Calculated properties

ilmenite potassium metaantimonate; HSE06; calculated band gap 4.68 eV
CaHg16Be15Te32 in I-4, No. 82; HSEsol; calculated band gap 1.80 eV
TiSn15H64 in P1; HSE06; calculated band gap 3.00 eV
Pb16PdTi15O48 in I4mm, No. 107; r2SCAN; calculated band gap 1.38 eV
Na2UGeO6 in P42/m, No. 84; HSE06; calculated band gap 4.54 eV
Bi3Sb in R3m; r2SCAN; calculated band gap 0.00 eV
K2ZnTiO4 in Pca21, No. 29; r2SCAN; calculated band gap 4.38 eV
Cu5Ag3 in P4/mmm; r2SCAN; calculated band gap 0.00 eV
AgZnInTe3 in C2221, No. 20; HSE06; calculated band gap 1.27 eV
LaMoO4 in P21/c, No. 14; HSE06; calculated band gap 1.48 eV
γ-copper(I) bromide; HSE06+D3; calculated band gap 2.22 eV [experiment: band gap = 3.07 eV (zinc blende, 0 K, direct)]
Mg32Nb15VO72 in P3, No. 143; r2SCAN; calculated band gap 3.04 eV
cubic zirconium molybdate in P213, No. 198; r2SCAN; calculated band gap 3.82 eV
chalcopyrite silver aluminum telluride; HSE06; calculated band gap 2.06 eV [experiment: band gap = 2.27 eV (chalcopyrite, direct)]
Ag8Zn4Sc3MoF28 in Pm, No. 6; HSE06; calculated band gap 2.34 eV
La3AlO6 in Cmc21, No. 36; r2SCAN; calculated band gap 4.73 eV